SrMn2Sb2 [P-3m1], biaxially strained by +2% in the (0001) plane; DFT-r2SCAN (remark: not the ground state; doubtful: it relaxed to a cell whose proportions differ from the given one's by over 8%); cell volume per atom 29.9 Å^3/atom